DFT results

Calculations on CaCu3Ti4O12 [Im-3] with r²SCAN yield a heat of formation of -2.58 eV atom⁻¹.

Calculations on Bi$_4$CaO$_9$ [P2/c] with r²SCAN yield a heat of formation of -1.41 eV atom⁻¹.

With r²SCAN, we obtain for a random solid solution of Sc$_{1.8}$In$_{0.2}$Si$_2$O$_7$ [C2/m] a heat of formation of -3.35 eV atom⁻¹.

With r²SCAN+rVV10, we obtain for TiAt$_2$ [P$\bar{3}$m1] a heat of formation of -0.64 eV atom⁻¹.

With r²SCAN, we obtain for y-yttrium pyrosilicate a heat of formation of -3.47 eV atom⁻¹.

Calculations on a random solid solution of Cd$_{0.625}$Fe$_{0.375}$Se [P6$_3$mc] with r²SCAN+rVV10 yield a heat of formation of -0.53 eV atom⁻¹.

With r²SCAN, we obtain for AuNi$_4$Gd [F$\bar{4}$3m] a heat of formation of -0.32 eV atom⁻¹.

With r²SCAN+U+rVV10, we obtain for Co$_2$CaCl$_6$ [C2/m] a heat of formation of -1.53 eV atom⁻¹.

Calculations on a random solid solution of Al$_3$InC$_3$ [R$\bar{3}$m] with r²SCAN yield a heat of formation of 0.13 eV atom⁻¹.

With r²SCAN+rVV10, we obtain for RhTeAt [C2/m] a heat of formation of -0.33 eV atom⁻¹.

With r²SCAN, we obtain for a random solid solution of Al$_{0.746}$Pt$_{0.254}$ [Fm$\bar{3}$m] a heat of formation of -0.52 eV atom⁻¹.

Calculations on a random solid solution of Ni$_{0.75}$Mg$_{1.25}$V$_2$O$_7$ [P2$_1$/c] with r²SCAN+U yield a heat of formation of -2.43 eV atom⁻¹.

With r²SCAN+rVV10, we obtain for TlTeF5 [Pnma] a heat of formation of -2.25 eV atom⁻¹.

With r²SCAN, we obtain for BaCu2O2 [I41/amd] a heat of formation of -1.50 eV atom⁻¹.

Calculations on a random solid solution of Sc$_{0.25}$Mg$_{0.75}$B$_2$ [P6/mmm] with r²SCAN yield a heat of formation of -0.36 eV atom⁻¹.

With r²SCAN, we obtain for barium tellurite [P2$_1$/m] a heat of formation of -2.10 eV atom⁻¹.

With r²SCAN, we obtain for a random solid solution of YNb$_{0.5}$Ta$_{0.5}$O$_4$ [C2/c] a heat of formation of -3.51 eV atom⁻¹.

Calculations on Ga$_3$CuLa [I4mm] with r²SCAN yield a heat of formation of -0.61 eV atom⁻¹.

With r²SCAN+U+rVV10, we obtain for IrCrCl$_6$ [C2] a heat of formation of -1.05 eV atom⁻¹.

Calculations on a random solid solution of SrZnAs$_{0.5}$Sb$_{0.5}$F [P4/nmm] with r²SCAN yield a heat of formation of -2.04 eV atom⁻¹.

Calculations on Ni$_8$La$_{16}$O$_{33}$ [I$\bar{4}$] with r²SCAN yield a heat of formation of -2.94 eV atom⁻¹.

Calculations on a random alloy of Ge0.875Mg0.125Se [Immm] with r²SCAN+rVV10 (remark: The cell didn't keep the structure that is given, since the atoms of one kind of site moved 0.17 Å together, so its values are those of a distorted form; The semilocal gap was 0.09 eV narrower at other k-points than at the end members' valleys, so the gap is too wide by about that) yield a heat of formation of -0.33 eV atom⁻¹.

Calculations on sapphire (aluminum oxide) with r²SCAN yield a heat of formation of -3.31 eV atom⁻¹. In the lab, it shows a formation enthalpy of -1669.8 kJ/mol (α, 298 K).

Calculations on Ca$_3$AsN [Pnma] with r²SCAN yield a heat of formation of -1.30 eV atom⁻¹.

With r²SCAN, we obtain for a random solid solution of YMo$_{0.5}$Mn$_{0.5}$B$_4$ [Pbam] a heat of formation of -0.65 eV atom⁻¹.

Calculations on silver bismuth telluride [R$\bar{3}$m] with r²SCAN+rVV10 yield a heat of formation of -0.18 eV atom⁻¹.

With r²SCAN, we obtain for a random alloy of Ta0.5Ti1.5GaC [P63/mmc] a heat of formation of -0.81 eV atom⁻¹.

With r²SCAN, we obtain for LiCsCN$_2$ [P2/c] a heat of formation of -0.61 eV atom⁻¹.

With r²SCAN, we obtain for a random alloy of Ta3B1.5Ga0.5 [P4/mbm] a heat of formation of -0.57 eV atom⁻¹.

With r²SCAN+rVV10, we obtain for a random solid solution of Cd$_{0.875}$Zn$_{0.125}$GeAs$_2$ [I$\bar{4}$2d] a heat of formation of -0.14 eV atom⁻¹.

With r²SCAN+rVV10, we obtain for NaTl2PaBr8 [P2/m] a heat of formation of -1.35 eV atom⁻¹.

Calculations on CaV4O10 [Pmm2] with r²SCAN yield a heat of formation of -2.71 eV atom⁻¹.